Simulation summary

rearranged form of bare monoclinic HfO2(001), then modified (added HCl: 0.9 per nm²), recoil ejection of Hf from the surface, kick along the outward normal to the Hf atom, which has 5 Hf-O and 1 Hf-Cl bonds to the surface and lies 1.97 Å below the highest atom, 1.06 nm² cell at 0 K, one trajectory after a recoil of 17.58 eV, the departing fragment being the kicked atoms with any ligands that hung on them, less any that have broken away by r2SCAN molecular dynamics (remark: may be off, as the trajectory didn't conserve energy well) => surface-ward force on the departing fragment at 112.3 fs 5.14 eV/Å, surface-ward force on the departing fragment at 145.3 fs 1.70 eV/Å, surface-ward force on the departing fragment at 182.8 fs 1.28 eV/Å, surface-ward force on the departing fragment at 224.8 fs 0.21 eV/Å
(100) face of silicon, 2×1 reconstructed and covered with one hydrogen per dimer atom, after 0.8 hydrogen atoms per square nanometer are swapped for bromine, recoil ejection of SiBr from the surface, kick along the outward normal to the group SiBr as a whole, which has 3 Si-Si bonds to the surface and whose Si lies 2.08 Å below the highest atom, 1.18 nm² cell at 0 K, one trajectory after a recoil of 19.06 eV, the departing fragment being the kicked atoms with any ligands that hung on them, less any that have broken away by r2SCAN molecular dynamics => surface-ward force on the departing fragment at 9.02 fs 3.37 eV/Å, surface-ward force on the departing fragment at 18.4 fs 4.54 eV/Å, surface-ward force on the departing fragment at 28.01 fs 3.86 eV/Å, surface-ward force on the departing fragment at 37.96 fs 2.59 eV/Å, surface-ward force on the departing fragment at 50 fs 1.72 eV/Å, surface-ward force on the departing fragment at 60.77 fs 1.80 eV/Å
initially clean Al(100) with 18.9 Cl atoms added per nm², recoil ejection of AlCl2 from the surface, kick along the outward normal to the group AlCl2 as a whole, which has 2 Al-Cl bonds to the surface and whose Al lies 1.30 Å below the highest atom, 1.27 nm² cell at 0 K, one trajectory after a recoil of 2.353 eV, the departing fragment being the kicked atoms with any ligands that hung on them, less any that have broken away by r2SCAN molecular dynamics (remark: may be off, as the trajectory didn't conserve energy well) => surface-ward force on the departing fragment at 27.34 fs 1.72 eV/Å, surface-ward force on the departing fragment at 58.51 fs 1.59 eV/Å, surface-ward force on the departing fragment at 105.25 fs 0.99 eV/Å, surface-ward force on the departing fragment at 362.38 fs -0.96 eV/Å, surface-ward force on the departing fragment at 557.17 fs 0.06 eV/Å, surface-ward force on the departing fragment at 716.89 fs -0.51 eV/Å